Simulation summary

1. gaseous TiF(NH2), name: amidofluorotitanium: B2GP-PLYP-D3(BJ)//ωB97X-D3(BJ) (remark: not checked against measurements; spin-contaminated) vertical electron affinity EA_v 0.49 eV, EA (adiabatic) 0.55 eV, anion vertical electron detachment energy (VEDE) 0.56 eV
2. gaseous CoI(CO), name: carbonyliodocobalt: ωB97M-V//ωB97X-D3(BJ) (remark: not checked against measurements; spin-contaminated; probably a little low, as the bonds to iodine come out too short) vertical electron affinity EA_v 1.45 eV, anion vertical electron detachment energy (VEDE) 1.99 eV
3. gaseous Ru(PF3)2, name: bis(trifluorophosphine)ruthenium: B2GP-PLYP-D3(BJ)//ωB97X-D3(BJ) (remark: not checked against measurements; a ground state's spin is unsure; spin-contaminated; an electronic state is unsure) vertical electron affinity EA_v 1.21 eV
4. gaseous Rh(thd), name: (2,2,6,6-tetramethyl-3,5-heptanedionato)rhodium: B2GP-PLYP-D3(BJ)//ωB97X-D3(BJ) (remark: not checked against measurements; a ground state's spin is unsure; spin-contaminated; an electronic state is unsure) vertical electron affinity EA_v 0.25 eV